First-principles data

r2SCAN shifted to the HSE06 gap gives trigonal Rb₂LiMnH₆ (space group P3̄m1, #164) a refractive index in the long-wavelength limit of 1.66, an ε∞ of 2.77, a RI at 589 nm of 1.69, a static electronic birefringence of 0.030, an optical anisotropy Δn (589 nm) of 0.032 and an Abbe value of 27. r2SCAN shifted to the HSE06 gap gives LiTiPdGa (space group F-43m) a refractive index in the long-wavelength limit of 4.50, an ε∞ of 20.2, a RI at 589 nm of 5.00, a direct absorption onset at α = 1 μm⁻¹ of 1.67 eV, a theoretical energy difference ΔE (absorption onset minus band gap) of 0.54 eV and a direct absorption onset at α = 10 μm⁻¹ of 1.69 eV. r2SCAN+rVV10 shifted to the HSE06 gap gives triclinic VS₂I₂ (space group P1̄, #2) a refractive index in the long-wavelength limit of 2.64, an ε∞ of 6.98, a RI at 589 nm of 3.07, a static electronic birefringence of 0.359, an optical anisotropy Δn (589 nm) of 0.729 and a direct absorption onset at α = 1 μm⁻¹ of 2.21 eV. r2SCAN+rVV10 shifted to the HSE06 gap gives K3CeHo2S6 (space group C2/m) a refractive index in the long-wavelength limit of 2.01, an ε∞ of 4.02, a RI at 589 nm of 2.06, a static electronic birefringence of 0.088, an optical anisotropy Δn (589 nm) of 0.102 and an Abbe value of 26. Experimentally, LiNbO3 (R3c) has a refractive index of 2.29 (single crystal, at 633 nm, listed as n0), an electronic permittivity of 4.5 (single crystal, at 1060 nm, square of refractive index at 1.06 um) and a size of the birefringence of 0.09 (single crystal, at 589 nm). r2SCAN shifted to the HSE06 gap predicts that ferroelectric LiNbO3 (space group R3c) has a refractive index in the long-wavelength limit of 2.17, an ε∞ of 4.69, a RI at 589 nm of 2.23, a static electronic birefringence of 0.097, an optical anisotropy Δn (589 nm) of 0.106 and an Abbe value of 26. r2SCAN+rVV10 shifted to the HSE06 gap gives CsSn2Br5 (space group I4/mcm) a refractive index in the long-wavelength limit of 2.18, an ε∞ of 4.74, a RI at 589 nm of 2.30, a static electronic birefringence of 0.088, an optical anisotropy Δn (589 nm) of 0.134 and an Abbe value of 12. r2SCAN+rVV10 shifted to the HSE06 gap gives TlMgScCl6 (space group P-31c) a refractive index in the long-wavelength limit of 1.79, an ε∞ of 3.21, a RI at 589 nm of 1.83, a static electronic birefringence of 0.014, an optical anisotropy Δn (589 nm) of 0.016 and an Abbe value of 29. r2SCAN+rVV10 shifted to the HSE06 gap predicts that monoclinic B₂H₆ (space group P2₁/c, #14) has a refractive index in the long-wavelength limit of 1.52, an ε∞ of 2.32, a RI at 589 nm of 1.54, a static electronic birefringence of 0.078, an optical anisotropy Δn (589 nm) of 0.082 and an Abbe value of 55. r2SCAN+rVV10 shifted to the HSE06 gap predicts that Tl3U2NpSe6 (space group C2/m) has a refractive index in the long-wavelength limit of 3.21, an ε∞ of 10.3, a RI at 589 nm of 2.66, a static electronic birefringence of 0.697, an optical anisotropy Δn (589 nm) of 0.533 and a direct absorption onset at α = 1 μm⁻¹ of 1.14 eV. r2SCAN+rVV10 shifted to the HSE06 gap gives triclinic C₁₀H₁₀N₂O (space group P1̄, #2) a refractive index in the long-wavelength limit of 1.85, an ε∞ of 3.42, a RI at 589 nm of 1.93, a static electronic birefringence of 0.590, an optical anisotropy Δn (589 nm) of 0.724 and an Abbe value of 13. r2SCAN+rVV10 shifted to the HSE06 gap predicts that tetragonal Ba₂Ca₂BiSbO (space group I4mm, #107) has a refractive index in the long-wavelength limit of 2.91, an ε∞ of 8.44, a RI at 589 nm of 3.21, a static electronic birefringence of 0.236, an optical anisotropy Δn (589 nm) of 0.117 and a direct absorption onset at α = 1 μm⁻¹ of 0.90 eV. r2SCAN+rVV10 shifted to the HSE06 gap predicts that triclinic KPH₂Cl₈ (space group P1̄, #2) has a refractive index in the long-wavelength limit of 1.76, an ε∞ of 3.10, a RI at 589 nm of 1.79, a static electronic birefringence of 0.064, an optical anisotropy Δn (589 nm) of 0.066 and an Abbe value of 31. r2SCAN+rVV10 shifted to the HSE06 gap gives LiBH4·H2O (space group P21/c) a refractive index in the long-wavelength limit of 1.48, an ε∞ of 2.19, a RI at 589 nm of 1.49, a static electronic birefringence of 0.039, an optical anisotropy Δn (589 nm) of 0.040 and an Abbe value of 55. r2SCAN+rVV10 shifted to the HSE06 gap gives tetragonal Cs₂EuBr₂Cl₂ (space group I4/mmm, #139) a refractive index in the long-wavelength limit of 1.64, an ε∞ of 2.68, a RI at 589 nm of 1.67, a static electronic birefringence of 0.000, an optical anisotropy Δn (589 nm) of 0.009 and an Abbe value of 22. r2SCAN shifted to the HSE06 gap + SOC gives cubic Ba₂BiTaO₆ (space group Fm3̄m, #225) a refractive index in the long-wavelength limit of 2.22, an ε∞ of 4.92, a RI at 589 nm of 2.31, an Abbe value of 15, a direct absorption onset at α = 1 μm⁻¹ of 3.03 eV and a theoretical energy difference ΔE (absorption onset minus band gap) of 0.00 eV. r2SCAN+rVV10 shifted to the HSE06 gap predicts that orthorhombic KCa₂Cd₂Sb₃ (space group Pnma, #62) has a refractive index in the long-wavelength limit of 3.34, an ε∞ of 11.2, a RI at 589 nm of 4.06, a static electronic birefringence of 0.082, an optical anisotropy Δn (589 nm) of 0.194 and a direct absorption onset at α = 1 μm⁻¹ of 1.08 eV.